DFT results

HSE06 gives H at an interstitial site (Hᵢ) in low quartz (SiO₂) (spin magnetic moments of 0 and 1 μB in charge states +1 and 0, respectively) (remark: one charge is never the lowest (negative U); one vibration describes it poorly; from an extrapolated curve; such values missed their lab check) a S_HR in charge state 0, from the geometry of charge state +1 of 110.
HSE06 gives O interstitial in amorphous InGaZnO₄ (cooling rate 3 K/ps) (at a site where it rests at charge 0 as a peroxide ion, with O bonded to Ga at 2.04 Å, Zn at 2.13 Å, In at 2.27 Å, and O bonded to In at 2.16 Å, In at 2.20 Å, Fermi level at the conduction band minimum, against ½O2) (remark: a learned potential made the glass; not checked against measurements, and a related check on crystals missed; one site in one model; includes a lasting rearrangement of the glass) a formation energy of the defect in the 0 charge state of 0.63 eV.